Q: What does PBEsol+DMFT give for tetragonal CoTi2 (space group I4/mmm, tetragonal) (+1.2% uniaxial deformation along [110])?
A: The largest lasting moment of a d shell in the paramagnet is 0.292 μB, the largest instantaneous moment of a d shell is 1.650 μB and the mass enhancement of the quasiparticles is 1.382.

Q: What does PBEsol+DMFT give for monoclinic NbS6TiV (space group Cm, monoclinic) (-1.5% uniaxial deformation along [010])?
A: The largest lasting moment of a d shell in the paramagnet is 0.721 μB, the largest instantaneous moment of a d shell is 1.866 μB and the mass enhancement of the quasiparticles is 1.441.

Q: What does PBEsol+DMFT give for Pb2MnGa2O6 (space group R-3m) (at 5 GPa)?
A: The largest lasting moment of a d shell in the paramagnet is 4.744 μB and the largest instantaneous moment of a d shell is 4.770 μB.

Task: estimate the PBEsol+DMFT result for V4WC4P (space group R-3m).
Answer: largest lasting moment of a d shell in the paramagnet 0.258 μB, largest instantaneous moment of a d shell 1.799 μB and mass enhancement of the quasiparticles 1.219